Computed values

r2SCAN shifted to the HSE06 gap gives Li4Y3BiS8 (space group #166) an optical absorption edge at 1 μm⁻¹ (direct transitions only) of 3.55 eV, a computed optical absorption onset relative to Eg of 0.72 eV, an optical absorption edge at 10 μm⁻¹ (direct transitions only) of 4.04 eV, an absorption coefficient at 589 nm from direct transitions of 0.00 per μm and an ideal solar cell efficiency for a 0.5 μm thick absorber with direct absorption only of 0.9 %.
r2SCAN+U shifted to the HSE06 gap gives MnTi3Sn2(PO4)6 (space group R3) an optical absorption edge at 1 μm⁻¹ (direct transitions only) of 2.94 eV, a computed optical absorption onset relative to Eg of 0.04 eV, an optical absorption edge at 10 μm⁻¹ (direct transitions only) of 3.50 eV, an absorption coefficient at 589 nm from direct transitions of 0.00 per μm and an ideal solar cell efficiency for a 0.5 μm thick absorber with direct absorption only of 2.9 %.
r2SCAN shifted to the HSE06 gap gives NaBe2GaCl6 (space group #15) an optical absorption edge at 1 μm⁻¹ (direct transitions only) of 5.36 eV, a computed optical absorption onset relative to Eg of 0.04 eV, an optical absorption edge at 10 μm⁻¹ (direct transitions only) of 5.44 eV, an absorption coefficient at 589 nm from direct transitions of 0.00 per μm and an ideal solar cell efficiency for a 0.5 μm thick absorber with direct absorption only of 0.0 %.
r2SCAN shifted to the HSE06 gap predicts that InPuO4(OH)2 (space group #2) has an optical absorption edge at 1 μm⁻¹ (direct transitions only) of 3.20 eV, a computed optical absorption onset relative to Eg of 0.18 eV, an optical absorption edge at 10 μm⁻¹ (direct transitions only) of 3.55 eV, an absorption coefficient at 589 nm from direct transitions of 0.00 per μm and an ideal solar cell efficiency for a 0.5 μm thick absorber with direct absorption only of 2.8 %.
r2SCAN shifted to the HSE06 gap predicts that ZnHfN2 (space group #156) has an optical absorption edge at 1 μm⁻¹ (direct transitions only) of 3.77 eV, a computed optical absorption onset relative to Eg of 0.41 eV, an optical absorption edge at 10 μm⁻¹ (direct transitions only) of 4.25 eV, an absorption coefficient at 589 nm from direct transitions of 0.00 per μm and an ideal solar cell efficiency for a 0.5 μm thick absorber with direct absorption only of 0.3 %.
r2SCAN shifted to the HSE06 gap gives barium metaborate (BaB2O4) (space group #74) an optical absorption edge at 1 μm⁻¹ (direct transitions only) of 7.50 eV, a computed optical absorption onset relative to Eg of 0.66 eV, an optical absorption edge at 10 μm⁻¹ (direct transitions only) of 7.81 eV, an absorption coefficient at 589 nm from direct transitions of 0.00 per μm and an ideal solar cell efficiency for a 0.5 μm thick absorber with direct absorption only of 0.0 %.
r2SCAN shifted to the HSE06 gap predicts that sodium aluminum molybdate (NaAlMo2O8) (space group #15) has an optical absorption edge at 1 μm⁻¹ (direct transitions only) of 5.53 eV, a computed optical absorption onset relative to Eg of 0.21 eV, an optical absorption edge at 10 μm⁻¹ (direct transitions only) of 5.64 eV, an absorption coefficient at 589 nm from direct transitions of 0.00 per μm and an ideal solar cell efficiency for a 0.5 μm thick absorber with direct absorption only of 0.0 %.
r2SCAN shifted to the HSE06 gap predicts that dysprosium(III) iodate (Dy(IO3)3) (space group #14) (remark: 4f levels left out) has an optical absorption edge at 1 μm⁻¹ (direct transitions only) of 4.98 eV, a computed optical absorption onset relative to Eg of 0.07 eV, an optical absorption edge at 10 μm⁻¹ (direct transitions only) of 5.22 eV, an absorption coefficient at 589 nm from direct transitions of 0.00 per μm and an ideal solar cell efficiency for a 0.5 μm thick absorber with direct absorption only of 0.0 %.
r2SCAN shifted to the HSE06 gap gives SrAg2F6 (space group #63) an optical absorption edge at 1 μm⁻¹ (direct transitions only) of 3.05 eV, a computed optical absorption onset relative to Eg of 0.10 eV, an optical absorption edge at 10 μm⁻¹ (direct transitions only) of 3.10 eV, an absorption coefficient at 589 nm from direct transitions of 0.00 per μm and an ideal solar cell efficiency for a 0.5 μm thick absorber with direct absorption only of 3.2 %.
r2SCAN+rVV10 shifted to the HSE06 gap predicts that C6H4KN3O3S (space group #19) has an optical absorption edge at 1 μm⁻¹ (direct transitions only) of 4.54 eV, a computed optical absorption onset relative to Eg of 0.12 eV, an optical absorption edge at 10 μm⁻¹ (direct transitions only) of 4.72 eV, an absorption coefficient at 589 nm from direct transitions of 0.00 per μm and an ideal solar cell efficiency for a 0.5 μm thick absorber with direct absorption only of 0.0 %.
r2SCAN shifted to the HSE06 gap gives Ca5AlTi3NbSi5O25 (space group P-1) an optical absorption edge at 1 μm⁻¹ (direct transitions only) of 4.84 eV, a computed optical absorption onset relative to Eg of 0.18 eV, an optical absorption edge at 10 μm⁻¹ (direct transitions only) of 5.04 eV, an absorption coefficient at 589 nm from direct transitions of 0.00 per μm and an ideal solar cell efficiency for a 0.5 μm thick absorber with direct absorption only of 0.0 %.
r2SCAN+rVV10 shifted to the HSE06 gap gives KMgScS3 (space group P21/m) an optical absorption edge at 1 μm⁻¹ (direct transitions only) of 3.74 eV, a computed optical absorption onset relative to Eg of 0.47 eV, an optical absorption edge at 10 μm⁻¹ (direct transitions only) of 3.96 eV, an absorption coefficient at 589 nm from direct transitions of 0.00 per μm and an ideal solar cell efficiency for a 0.5 μm thick absorber with direct absorption only of 0.5 %.